First-principles data

At the r²SCAN level, the (101) surface of Ce4La2O11 (C2/m) (on: anion) shows an adsorption energy of H on an anion of -1.01 eV. At the r²SCAN level, rhombohedral AlO4V2 shows a bulk modulus of 216 GPa.